Calculated properties

At the MACE-MPA-0 (machine-learned potential) level, a neutral Hf-site vacancy in HfRu2FeC (P4/mmm, tetragonal) (30-atom supercell, referenced to the pure elements) shows an E_f of 4.0 eV. At the HSE06 level, a neutral Zr-on-Ru antisite defect (next to 4 Hf and 4 Zr) in ordered Hf0.75Zr0.25Ru (Pmmm, orthorhombic) (32-atom supercell, referenced to the pure elements) (remark: doubtful: it includes the strain energy of another functional's geometry) shows an E_f of 4.0 eV. At the BEEF-vdW level, neutral N in an interstitial position in RhPd4 (R-3m, rhombohedral) (35-atom supercell, Pd-rich conditions) (remark: doubtful: it includes the strain energy of another functional's geometry) shows an E_f of 1.8 eV. According to HSE06, a neutral Ti vacancy (next to 3 N) in Ti8N4O (P-4m2) (26-atom cell, from the pure elements) (remark: doubtful: it includes the strain energy of another functional's geometry) has an E_f of 3.1 eV. At the PBEsol level, a neutral Ni-site vacancy (13-fold site) in Ni5Si2 (Cccm, orthorhombic) (28-atom supercell, Si-rich conditions) (remark: doubtful: it relaxed to a cell whose proportions differ from the given one's by over 8%) shows an E_f of 0.7 eV. At the r2SCAN level, a neutral Ag-site vacancy in BaSrPdAg (F-43m, cubic) (32-atom supercell, referenced to the pure elements) shows an E_f of 0.3 eV. At the optB88-vdW level, a neutral Mg vacancy (next to 12 Cu, 1 Mg and 3 Y) in Mg3YCu8 (P1) (36-atom cell, from the pure elements) (remark: doubtful: it includes the strain energy of another functional's geometry) shows an E_f of 1.3 eV. According to PET-MAD-S 1.6 (machine-learned potential), a neutral Ge-site vacancy in Pd5InGe (P4/mmm, tetragonal) (28-atom supercell, referenced to the pure elements) has an E_f of 3.4 eV. According to r2SCAN+rVV10, a neutral Ca-on-Ag antisite defect (site 2 of 5) in Ca2Ag7Al3 (P2/m, monoclinic) (24-atom supercell, referenced to the pure elements) (remark: doubtful: it includes the strain energy of another functional's geometry) has an E_f of 0.4 eV. At the optPBE-vdW level, a neutral Ga-on-P antisite defect (next to 3 Ga and 1 In) in In2Ga4P3Sb3 (P3m1, trigonal) (48-atom supercell, referenced to the pure elements) (remark: doubtful: it includes the strain energy of another functional's geometry) shows an E_f of 1.1 eV. At the optB86b-vdW level, a neutral Co-on-Au antisite defect (next to 7 Al) in CoAu3Al6 (P3m1, trigonal) (40-atom supercell, referenced to the pure elements) (remark: doubtful: it includes the strain energy of another functional's geometry) shows an E_f of -1.0 eV. According to HSE06, a neutral native In interstitial in La10In3Sb3 (P-62m, hexagonal) (32-atom supercell, referenced to the pure elements) (remark: doubtful: it includes the strain energy of another functional's geometry) has an E_f of -0.8 eV. At the GAM level, a neutral native Ti interstitial in Ti3Ag3S8 (R-3m, rhombohedral) (28-atom supercell, referenced to the pure elements) (remark: doubtful: it includes the strain energy of another functional's geometry) shows an E_f of -1.8 eV. At the r2SCAN+rVV10 level, a neutral Cd-site vacancy in Cd2Zn2SSe3 (Amm2, orthorhombic) (32-atom supercell, referenced to the pure elements) (remark: doubtful: it includes the strain energy of another functional's geometry) shows an E_f of 3.8 eV. At the r2SCAN level, a neutral Sr-site vacancy in Sr4RuFe3O12 (P4/mmm, tetragonal) (40-atom supercell, referenced to the pure elements) shows an E_f of 8.6 eV. At the LDA level, a neutral Cu-on-Ni antisite defect (site 1 of 2) in Ni2CuAl3 (P2_1/m, monoclinic) (24-atom supercell, referenced to the pure elements) (remark: doubtful: it includes the strain energy of another functional's geometry) shows an E_f of 1.0 eV. At the HSE06 level, a neutral Y-on-Al antisite defect in CaY2AlO (P4/mmm, tetragonal) (30-atom supercell, referenced to the pure elements) (remark: doubtful: it includes the strain energy of another functional's geometry) shows an E_f of 3.7 eV. At the r2SCAN level, a neutral N vacancy (site 6 of 8) in ScInAl6N8 (P3m1) (64-atom cell, from the pure elements) shows an E_f of 5.7 eV. According to HSE06, a neutral Pd vacancy (4-fold site) in Pd3ZnO6 (Cmmm) (40-atom cell, from the pure elements) (remark: doubtful: it includes the strain energy of another functional's geometry) has an E_f of 4.7 eV. At the r2SCAN level, a neutral H interstitial in Ti6RuCu5 (Cm) (36-atom cell, from the pure elements) shows an E_f of -0.8 eV. At the r2SCAN level, a neutral In vacancy in PdAu2In (P4/mmm) (32-atom cell, from the pure elements) shows an E_f of 1.1 eV. According to MACE-MPA-0 (machine-learned potential), a neutral Sb-on-In antisite defect in Ni6In2SnSb (P-6m2, hexagonal) (30-atom supercell, referenced to the pure elements) has an E_f of -0.4 eV. According to r2SCAN, a neutral Mg-on-Sn antisite defect in Mg3Ir2RhSn3 (P-62m, hexagonal) (27-atom supercell, referenced to the pure elements) (remark: doubtful) has an E_f of 0.2 eV. According to rev-vdW-DF2, a neutral Pt-on-Ta antisite defect (8-fold site) in Ta8Pt (I4/mmm, tetragonal) (27-atom supercell, Ta-rich conditions) (remark: doubtful: it includes the strain energy of another functional's geometry) has an E_f of 1.2 eV.